Simulation summary

With r2SCAN+rVV10, we obtain for C<sub>12</sub>H<sub>12</sub>Cl<sub>4</sub>N<sub>2</sub>Pt in #2 an electron occupation of the 2p subshell per carbon atom of 2.6, an occupied C 2p band center relative to the valence band maximum of -5.82 eV, an electron occupation of the 3p subshell per chlorine atom of 5.5 and an occupied Cl 3p band center relative to the valence band maximum of -2.60 eV.

With r²SCAN, we obtain for Sc<sub>2</sub>CrAlC in #123 a plasma energy of 2.25 eV, a root-mean-square Fermi velocity of 3.51 ×10⁵ m/s, a ρ<sub>0λ</sub> product of 36.1 ×10⁻¹⁶ Ω m², a plasma frequency along the direction where it is lowest of 2.02 eV, a maximum Drude plasma frequency of 2.36 eV and a resistivity–mean free path product along the best axis of 33.0 ×10⁻¹⁶ Ω m².

With r²SCAN, we obtain for Sc<sub>3</sub>RhIr<sub>2</sub> in #164 an electron occupation of the 3d subshell per scandium atom of 1.8, an E<sub>F</sub>-referenced center of mass of the occupied Sc 3d partial DOS of -2.93 eV, an electron occupation of the 4d subshell per rhodium atom of 8.4, an E<sub>F</sub>-referenced center of mass of the occupied Rh 4d partial DOS of -2.93 eV, an electron occupation of the 5d subshell per iridium atom of 8.1 and an E<sub>F</sub>-referenced center of mass of the occupied Ir 5d partial DOS of -3.11 eV.

Calculations on SrAg<sub>2</sub>BS<sub>4</sub> in #121 with r²SCAN yield a resistivity–mean free path product along the worst axis of 35.9 ×10⁻¹⁶ Ω m².

With r²SCAN, we obtain for Nb<sub>4</sub>AuAl in #65 a density of states at the Fermi level of 0.77 per eV per atom.

With r²SCAN, we obtain for Ca2Ni3IrGa4 in P-4m2 a mean Ca Bader volume of 13.2 Å^3, a mean Ni Bader volume of 17.0 Å^3, a mean Ir Bader volume of 23.7 Å^3 and a mean Ga Bader volume of 16.6 Å^3.

With r²SCAN, we obtain for Cr<sub>2</sub>C in #62 a formation enthalpy of 0.05 eV atom⁻¹.

With r2SCAN+rVV10, we obtain for UAsTe in #129 an unscreened Drude plasma energy of 3.58 eV, a minimum unscreened plasma energy over polarizations of 0.62 eV, an energy of the lowest-lying plasmon of 16.80 eV, a solar absorptance α<sub>s</sub> (opaque) of 54 %, a luminous transmittance of a 10 nm thick film of 45 % and a hyperbolic bandwidth of 0.00 eV.

Calculations on Ca3Ga2Sn2SiO12 in I41/acd with r²SCAN yield a valence-band separation E<sub>v1</sub> − E<sub>v2</sub> of 0.00 eV.

Calculations on NiVO<sub>4</sub> in #63 with r2SCAN+U yield a d(log moment)/d(log volume) of 1.21 and a bulk modulus (K) of 89.1 GPa.

Calculations on Sm<sub>3</sub>Co<sub>11</sub>B<sub>4</sub> in #191 with r²SCAN yield a local magnetic moment on B excluding 4f moments of -0.03 μ_B.

With r²SCAN, we obtain for Fe<sub>2</sub>IrGe in #216 an abs(m<sub>spin</sub>) on Ir (SOC) of 0.33 μ_B and a spin contribution to the total magnetic moment with SOC of 5.54 μB per formula unit.

Calculations on La<sub>2</sub>Pt<sub>4</sub>ZnGe<sub>3</sub> in #115 with r²SCAN yield a plasma energy of 3.88 eV, a root-mean-square Fermi velocity of 4.79 ×10⁵ m/s, a ρ<sub>0λ</sub> product of 16.7 ×10⁻¹⁶ Ω m², a plasma frequency along the direction where it is lowest of 2.30 eV, a maximum Drude plasma frequency of 4.47 eV and a resistivity–mean free path product along the best axis of 12.7 ×10⁻¹⁶ Ω m².

With r2SCAN+rVV10, we obtain for GaSnSe in #166 a resistivity–mean free path product along the worst axis of 118 ×10⁻¹⁶ Ω m².

Calculations on Cu<sub>2</sub>Mg(PO<sub>4</sub>)<sub>2</sub> in #5 with r2SCAN shifted to the HSE06 gap yield a photon energy at which the direct absorption coefficient reaches 1 μm⁻¹ of 3.79 eV, a calculated energy difference ΔE (absorption onset minus band gap) of 0.01 eV, a photon energy at which the direct absorption coefficient reaches 10 μm⁻¹ of 4.16 eV, a linear absorption coefficient (direct transitions, 589 nm) of 0.00 per μm and a photovoltaic efficiency limit of a 0.5 μm film from direct optical transitions of 0.3 %.

Calculations on Ca<sub>4</sub>MgAu<sub>5</sub> in #123 with r²SCAN yield an unscreened Drude plasma energy of 6.39 eV, a minimum unscreened plasma energy over polarizations of 6.20 eV, an energy of the lowest-lying plasmon of 10.64 eV, a quasi-static Q<sub>LSPR</sub> (−ε<sub>1</sub>/ε<sub>2</sub>) at 633 nm of 0.63, a solar absorptance α<sub>s</sub> (opaque) of 27 % and a luminous transmittance of a 10 nm thick film of 41 %.